First-principles data

At the HSE06 level, the Ir interstitial in β-Si3N4 (charge +2, spin 1/2, about Ci symmetry, nucleus: Si with 4 N at 1.72 to 1.81 Å, 3.45 Å from the atom with the most spin, mean of 2 alike) (remark: the isotropic part lacks core polarization) shows a ²⁹Si isotropic hyperfine coupling constant of 1.69 MHz and an anisotropic ²⁹Si hyperfine constant b (A∥ = a + 2b) of -0.29 MHz.
At the HSE06 level, Pt on the Si site in 3C-SiC (3C polytype, charge +1, spin 1/2, about C1 symmetry, nucleus: Si with 4 C at 1.88 Å, 3.1 Å from the atom with the most spin) (remark: the isotropic part lacks core polarization) shows a ²⁹Si isotropic hyperfine coupling constant of 13.9 MHz and an anisotropic ²⁹Si hyperfine constant b (A∥ = a + 2b) of 0.30 MHz.
At the DD-PBE0 on HSE06 geometries level, Ge at a substitutional site paired with the Cu interstitial in diamond cubic Si (space group Fd-3m, No. 227) (charge 0, spin 1/2, about C2v symmetry, nucleus: Si with 4 Si at 2.35 to 2.36 Å, 4.8 Å from the atom with the most spin, mean of 2 alike) (remark: probably depends on the cell's size; the isotropic part lacks core polarization) shows a ²⁹Si isotropic hyperfine coupling constant of -56.2 MHz and an anisotropic ²⁹Si hyperfine constant b (A∥ = a + 2b) of -1.80 MHz.
According to DD-PBE0 on HSE06 geometries, Al on the Si site paired with the Li interstitial in α-quartz SiO2 (charge +1, spin 1/2, about C1 symmetry, nucleus: Si with 4 O at 1.60 to 1.64 Å, 3.85 Å from the atom with the most spin) (remark: HSE06, which gave the structure, may spread the hole too far; the isotropic part lacks core polarization) has a ²⁹Si isotropic hyperfine coupling constant of 2.42 MHz and an anisotropic ²⁹Si hyperfine constant b (A∥ = a + 2b) of -0.42 MHz.